DFT results

The Ti-Cl complex formed by replacing two Cu atoms with one Ti and one Cl in copper (space group Fm-3m) (108-site supercell, pair separation 4.58 Å, lattice-site separation 4.37 Å, 2 common host neighbors) was studied in PBEsol on rescaled r2SCAN geometries (remark: the same calculation in r2SCAN missed its lab check on indium's pairs in Cu and Ag), where its binding energy (positive if they attract) equals 0.054 eV.